## Co<sub>4</sub>Ir<sub>2</sub>Fe in Amm2, No. 38
DFT (r2SCAN) results
mean bond length at the Fe site for 12-fold coordination: 2.615 Å

## Ni<sub>2</sub>Co<sub>5</sub>RuFe<sub>2</sub> in Cm, No. 8
DFT-PBEsol results
mean bond length at the Fe site for 12-fold coordination: 2.481 Å
mean bond length at the Ru site for 12-fold coordination: 2.507 Å